DFT results

Calculations on HfZrCu2 [P4/mmm] with r²SCAN yield an elastic constant C$_{11}$ of 177 GPa, an elastic constant C$_{12}$ of 108 GPa, an elastic constant C$_{13}$ of 103 GPa, an elastic constant C$_{33}$ of 180 GPa, an elastic constant C$_{44}$ of 50.5 GPa and an elastic constant C$_{66}$ of 52.2 GPa.